Nb-Mo compound Nb₅Mo₃ in P4/mmm, tetragonal, at 10 GPa
functional: r2SCAN meta-GGA
reflectance at 589 nm: 60.15 %
refractive index at 589 nm: 3.468
extinction coefficient at 589 nm: 3.853
refractive index at 193 nm: 1.021
extinction coefficient at 193 nm: 3.212

CdHg3MgSe5 in C222
functional: DFT (PBEsol)
energy relative to the Imm2 order: 1.385 meV/atom

MoTiSiC3 in P3m1
functional: r2SCAN meta-GGA
remark: doubtful: the cell is unstable against strain in DFT
bulk modulus: 205 GPa

C₁₀H₆Cl₂AuI₄N₂ in P-1, triclinic, -1% biaxial strain in the (001) plane
functional: HSE06+D3(BJ)
computed band gap: 0.00 eV

In₂Ga₅As₅Sb₂ in R3m, rhombohedral, at 1 GPa
functional: r2SCAN meta-GGA
change in volume: -1.588 %

Y2PdMn3Sn4 in P-4m2, on the lattice of Y2PdMn3Ga4
functional: HSE12
density of states within about 0.2 eV of the Fermi level: 0.257 states/eV per atom
spin polarisation near the Fermi level: 7.19 %
largest spin moment on one atom: 4.347 μB

ZrSiC₂ in P6₃mc, hexagonal
functional: r2SCAN meta-GGA
energy of formation: -0.14 eV per atom

La-Pd-Ni compound LaPd₃Ni₂ in P6/mmm, hexagonal
functional: N12-SX
density of states within about 0.2 eV of the Fermi level: 0.432 states/eV per atom